First-principles data

[r2SCAN+rVV10+SOC] rhombohedral CaScBi₂ [R3̄m, rhombohedral], Sb on the Bi site, 1 of 14 replaced: mean density of states in a window of roughly ±0.4 eV centred on EF = 0.492 states/eV per atom
[DFT (r2SCAN)] Fe5Pt6Ni [Cmmm], neutral Fe-on-Pt antisite (next to 6 Fe, 2 Ni and 4 Pt), 36-atom cell: mean density of states in a window of roughly ±0.4 eV centred on EF = 0.605 states/eV per atom, spin polarization near the Fermi level = -56.07 %, total magnetic moment per cell = 60.82 Bohr magnetons, highest spin moment of any atom = 3.428 Bohr magnetons
[r2SCAN-L] tetragonal Sr₂Pt₄Zn₃Ga [P4̄m2, tetragonal]: mean density of states in a window of roughly ±0.4 eV centred on EF = 0.340 states/eV per atom
[HISS+SOC] orthorhombic Nb₂WSiGe [Pmc2₁, orthorhombic]: mean density of states in a window of roughly ±0.4 eV centred on EF = 0.423 states/eV per atom, ΔH_mix relative to Nb₂WSi₂ (P4/mbm) and Nb₂WGe₂ (P4/mbm) = -0.098 meV atom⁻¹
[hybrid DFT (HSE06)] tetragonal Pd₂ZnIn [P4/mmm, tetragonal], Cd on the In site, 1 of 8 replaced: mean density of states in a window of roughly ±0.4 eV centred on EF = 0.309 states/eV per atom
[r2SCAN+D3(BJ)] tetragonal Cd₂OTe [I4̄2d, tetragonal], neutral vacancy on the Cd sublattice, simulation box of 32 atoms: mean density of states in a window of roughly ±0.4 eV centred on EF = 0.098 states/eV per atom
[rVV10] 6R-TaS2 [R3m], Nb substituting for Ta (site 2 of 2), 25% Nb: mean density of states in a window of roughly ±0.4 eV centred on EF = 0.556 states/eV per atom
[DFT (r2SCAN)] Ca2TiRh4As3 [P-4m2], neutral Rh-on-As antisite (5-fold site), 30-atom cell: mean density of states in a window of roughly ±0.4 eV centred on EF = 0.553 states/eV per atom
[DFT-PBEsol] trigonal Ge₄Si₅C₃ [P3m1, trigonal], neutral vacancy on the Si sublattice (site 4 of 5), simulation box of 48 atoms: mean density of states in a window of roughly ±0.4 eV centred on EF = 0.215 states/eV per atom
[hybrid DFT (HSE06)] Zr3Nb2MoN6 [P3m1], Ti substituting for Nb (site 2 of 2), 1 in 8: mean density of states in a window of roughly ±0.4 eV centred on EF = 0.317 states/eV per atom
[DFT (LDA)] cubic Ti₃Sn [Pm3̄m, cubic], Sc on the Ti site, 1 of 24 replaced: mean density of states in a window of roughly ±0.4 eV centred on EF = 1.515 states/eV per atom
[r2SCAN+SOC] rhombohedral Ag₇In₆ [R3̄m, rhombohedral], neutral vacancy on the In sublattice (8-fold site), simulation box of 26 atoms: mean density of states in a window of roughly ±0.4 eV centred on EF = 0.340 states/eV per atom
[hybrid DFT (HSE06)] TiMo7 [P2/m], neutral Mo vacancy (site 2 of 4), 32-atom cell: mean density of states in a window of roughly ±0.4 eV centred on EF = 0.563 states/eV per atom
[DFT-PBEsol] auricupride (AuCu₃), Li on the Cu site, 1 of 24 replaced: mean density of states in a window of roughly ±0.4 eV centred on EF = 0.295 states/eV per atom
[DFT (r2SCAN)] HfAu5Zn4 [P4/mmm]: mean density of states in a window of roughly ±0.4 eV centred on EF = 0.362 states/eV per atom
[DFT (r2SCAN)] Lu4Se3S [Pm-3m], neutral S-on-Se antisite, 32-atom cell: mean density of states in a window of roughly ±0.4 eV centred on EF = 0.446 states/eV per atom
[DFT-PBEsol] Pd3Sn2S2 [I213], neutral Sn interstitial, 28-atom cell: mean density of states in a window of roughly ±0.4 eV centred on EF = 0.374 states/eV per atom
[SOGGA] cubic AgCu₄Sn [F4̄3m, cubic], Ge on the Sn site, 1 of 4 replaced: mean density of states in a window of roughly ±0.4 eV centred on EF = 0.368 states/eV per atom
[HSEsol] trigonal Cs₂BiF₆ [P3̄m1, trigonal], neutral native F interstitial, simulation box of 27 atoms (remark: doubtful: the average over energy may be far from the value at the Fermi level itself, and can even change the other way): mean density of states in a window of roughly ±0.4 eV centred on EF = 0.052 states/eV per atom
[HSE03] tetragonal YNiSi [I4₁md, tetragonal]: mean density of states in a window of roughly ±0.4 eV centred on EF = 0.547 states/eV per atom
[hybrid DFT (HSE06)] orthorhombic ScZr₂P [Cmcm, orthorhombic], Se on the P site, 1 of 6 replaced: mean density of states in a window of roughly ±0.4 eV centred on EF = 0.616 states/eV per atom
[DFT-PBEsol] orthorhombic La₂YPt₄Ga₃ [C222, orthorhombic]: mean density of states in a window of roughly ±0.4 eV centred on EF = 0.643 states/eV per atom
[DFT (r2SCAN)] orthorhombic Sr₂AuCu₃Sn₄ [C222, orthorhombic], Ba on the Sr site, 1 of 6 replaced: mean density of states in a window of roughly ±0.4 eV centred on EF = 0.394 states/eV per atom
[DFT (r2SCAN)] TaCrGa [C2/m], Mn substituting for Cr, 1 in 12: mean density of states in a window of roughly ±0.4 eV centred on EF = 0.691 states/eV per atom